{"compound": "Cs-K-Au-Bi compound CsK₃AuBi", "space_group": "Cmcm", "method": "r²SCAN", "theoretical density [g/cm^3]": 4.56, "energy relative to competing phases [meV/atom]": 53, "cohesive energy [eV/atom]": 1.91}
{"compound": "MnTe (manganese(II) telluride)", "space_group": "F4̄3m", "method": "r2SCAN+rVV10", "theoretical density [g/cm^3]": 4.91, "cohesive energy [eV/atom]": 3.52, "lab value": "MnTe (P63/mmc): cohesive energy = 585 kJ/mol, or 3.03 eV per atom (heats of formation); MnTe (hexagonal, P63/mmc): density = 6.2 g/cm³"}
{"compound": "ScPS₄ (scandium thiophosphate)", "space_group": "C2/m", "method": "r2SCAN+D4", "theoretical density [g/cm^3]": 2.48, "energy relative to competing phases [meV/atom]": 13}
{"compound": "SrZn5", "space_group": "P6/mmm", "method": "r2SCAN+rVV10", "theoretical density [g/cm^3]": 6.42, "energy relative to competing phases [meV/atom]": 24, "cohesive energy [eV/atom]": 1.96, "electronic DOS g(EF) [per eV per atom]": 0.32}
{"compound": "Ba-Ca-Ga compound Ba₂CaGa", "space_group": "Cmcm", "method": "PBE", "theoretical density [g/cm^3]": 3.67, "energy relative to competing phases [meV/atom]": 47, "cohesive energy [eV/atom]": 2.26, "electronic DOS g(EF) [per eV per atom]": 1.26}
{"compound": "AgBr₂ (silver bromide)", "space_group": "C2/m", "method": "vdW-DF3-opt2", "theoretical density [g/cm^3]": 5.42, "electronic DOS g(EF) [per eV per atom]": 0.622}
{"compound": "BeAs₂O₆", "space_group": "C2", "method": "r²SCAN", "theoretical density [g/cm^3]": 3.88, "energy relative to competing phases [meV/atom]": -4, "cohesive energy [eV/atom]": 4.59}
{"compound": "K₂Ge₂O₅ (potassium digermanate)", "space_group": "Cc", "method": "r2SCAN+rVV10", "theoretical density [g/cm^3]": 3.26, "energy relative to competing phases [meV/atom]": 37, "cohesive energy [eV/atom]": 4.63}